First-principles data

A neutral Y vacancy (17-fold site) in Y3Zn9Al2 in C2/m (28-atom cell, from the pure elements) was studied in HSE06 (remark: doubtful: it includes the strain energy of another functional's geometry), where its defect formation energy equals 3.4 eV.
Within PBEsol, BaLaPd2P2 in P-3m1 (remark: without LO-TO splitting) is found to have a highest phonon wavenumber at q = 0 (without LO–TO splitting) of 294 cm^-1.